DFT results

r2SCAN+rVV10 predicts that a single Au adatom on bare InP(110) has a shortest interatomic distance to P at the equilibrium adsorption site (lowest in energy) of 2.36 angstrom, a z_ad − z_top(clean) at the lowest-energy site of 0.65 angstrom, a Bader charge at the preferred adsorption site of -0.31 e and an unsigned Hirshfeld spin moment of the adatom in its ground-state adsorption site of 0.29 μB.